{"compound": "Cd4ZnS5", "space_group": "R3m", "system": "Si on S's site", "method": "the study of a defect (r2SCAN, along one configuration coordinate)", "defect luminescence FWHM at 300 K [eV]": 0.45, "defect electron-phonon coupling strength (Huang-Rhys S)": 29.7}